First-principles data

Calculations on a 2D slab of MoNbReS6 (Cm, No. 8) (number of layers: 1) with r2SCAN+D3(BJ)-ATM yield an orientationally averaged effective hole mass (harmonic average) of 3.040 m_0.

Calculations on Hg(In) (next to 3 As and 1 P) in ordered InP0.4As0.6 (Cm, No. 8) (1/15 substitution) with PET-MAD-S 1.6 (machine-learned potential) yield a substitution energy E_sub of 1.3 eV.

Calculations on CsK2Nb4O12Rb (I4/mmm, No. 139) with r2SCAN+rVV10 (remark: doubtful) yield an orientationally averaged effective hole mass (harmonic average) of 1.468 m_0.

Calculations on Ge(Si) in orthorhombic NiSi (Pnma, No. 62) (1/16 substitution) with MACE-MPA-0 (machine-learned potential) yield a substitution energy E_sub of 0.4 eV.

With PBEsol, we obtain for zinc-blende HgSe an E_form of -0.2 eV/atom. In experiments on it, the formation enthalpy is -58 kJ/mol (α, 298 K, average of high-temperature measurements, third law vapour pressure).

Calculations on a sheet of 3R-MoSe2 (R3m) (2 layers) with rev-vdW-DF2 yield a calculated lowest direct bandgap of 1.401 eV. Experiment gives bulk MoSe2 (2H, P63/mmc) a smallest direct gap of 1.6 eV.

Calculations on hexagonal MoTe2 with rev-vdW-DF2 yield an electron band mass of 0.49 m_0.

With PBEsol, we obtain for neutral V(Cl) in a sheet of ClCrO (24-atom supercell, referenced to the pure elements) a ΔE_f of 2.8 eV.

With PBEsol, we obtain for Cd(In) in ordered Sc0.5In0.5N (I4_1/amd, No. 141) (doped with 25% cadmium) a calculated largest spacing between adjacent energy levels near the Fermi level of 1.077 eV and a calculated occupied-unoccupied gap of 0.000 eV.

With PBE+D3(BJ), we obtain for vanadium incorporated on the niobium sublattice in NbS4W (P-6m2, No. 187) (1/4 substitution) a lattice constant a of 3.206 Å, a length of lattice vector c of 11.96 Å, an avg. dopant–NN distance (6 neighbors) of 2.378 Å and a volume change per atom of -1.288 %.

With r2SCAN, we obtain for the (110) facet of hafnon (HfO4Si) (slab thickness = 9.3 Å) (remark: doubtful: it includes the strain energy of another functional's geometry) a surface energy of 1.5 J m⁻².

Calculations on the (11-20) surface of ScP (P63/mmc) (9.2 Å film) with PBEsol yield a mean nearest-neighbour (NN) spacing of 2.556 Å, a slab thickness between the outermost nuclei of 7.569 Å and a shortest interatomic contact of 2.518 Å.

Calculations on a neutral Cl vacancy in a sheet of AlCl3 (32-atom cell) with LDA yield an ionization potential of 5.1 eV.

Calculations on the O5Ta2(010) surface (Cmmm, No. 65) (slab thickness = 6.5 Å) with PBEsol yield an electron affinity of 3.8 eV. Experimentally, O5Ta2 (phase not stated) has an electron affinity of 3.3 eV.

With PBEsol, we obtain for a (110)-oriented slab of LiPZn (thickness: approx. 8 Å) an ionization potential of 4.0 eV.

With PBEsol, we obtain for neutral V(Si) in N2OSi2 (Cmc2_1, No. 36) (30 atoms per supercell) an average outward displacement of the defect's nearest neighbors of 0.087 Å and a greatest distance moved by any host atom of 0.237 Å.

Calculations on HfN3TiZr (Imm2, No. 44) with PET-OMat-S (machine-learned potential) yield an incompressibility of 248 GPa.

With r2SCAN, we obtain for the IrSi(001) surface (P2_13, No. 198) (slab thickness = 4.7 Å) an ionization potential of 4.9 eV.

With LDA, we obtain for the (100) surface of IrCuAl4 (I422) (9.1 Å film) (remark: doubtful: it includes the strain energy of another functional's geometry) a surface energy of 1.7 J m⁻².

Calculations on the AlAs2Ga2Sb(010) surface (Cm, No. 8) (slab thickness = 6.3 Å) with HSE06@PBE yield an ionization potential of 5.3 eV.

With revPBE+D3(BJ), we obtain for the rock-salt InN(001) surface (Fm-3m, No. 225) (slab thickness = 13.9 Å) a WF of 4.1 eV.

With PBEsol, we obtain for a (001) film of TiMo (about 10 Å thick ({211} on the underlying cubic axes), with Nb for the outermost Ti) a WF of 3.8 eV.

Calculations on a 2D slab of ordered In0.5Ga0.5S (R3m, No. 160) (3-layer slab) with r2SCAN (remark: doubtful) yield an ionization potential of 6.5 eV.

With PBE, we obtain for the Al4CuRh(100) surface (I422, No. 97) (slab thickness = 11.9 Å) (remark: doubtful: it includes the strain energy of another functional's geometry) a surface energy of 1.6 J m⁻².

With PBE+D3(BJ), we obtain for ZrSnS2Se2 (Pm) a D(E) averaged from about 0.2 eV below to about 0.2 eV above E_F of 0.164 states/eV per atom.

With PBEsol, we obtain for the (11-20) surface of Si2CGe (P3m1) (3.4 Å film) a mean nearest-neighbour (NN) spacing of 1.927 Å, a slab thickness between the outermost nuclei of 2.877 Å and a shortest interatomic contact of 1.771 Å.

With BLYP, we obtain for the FeSbTi(110) surface (F-43m, No. 216) (slab thickness = 4.2 Å) a D(E) averaged from about 0.2 eV below to about 0.2 eV above E_F of 0.784 states/eV per atom, a spin polarisation of the electronic states near the Fermi level of -66.35 % and a maximum atom-resolved spin moment of 1.012 Bohr magnetons.

With rev-vdW-DF2, we obtain for a 2D slab of CuO2Sn (Cm, No. 8) (number of layers: 1) (remark: doubtful: the k-mesh, or the interpolation on it, may be too coarse) a D(E) averaged from about 0.2 eV below to about 0.2 eV above E_F of 0.285 states/eV per atom.

Calculations on S(Te) in a sheet of GaTe (1/18 substitution) with PBEsol yield a lattice constant a of 4.032 Å, a thickness t measured between outermost atomic centres of 5.130 Å, an avg. dopant–NN distance (3 neighbors) of 2.395 Å and a change in the in-plane area per atom of -1.288 %.

With PBEsol, we obtain for InAlGa4N6 (Cm) a ⟨ε_∞⟩ of 6.048.

Calculations on Ti4CN3 (Pmmm) with GFN1-xTB (tight binding) yield an incompressibility of 245 GPa.

Calculations on CaCdGe2Li4 (R-3m, No. 166) with PBE yield a lattice constant a of 4.615 Å and a length of lattice vector c of 23.29 Å.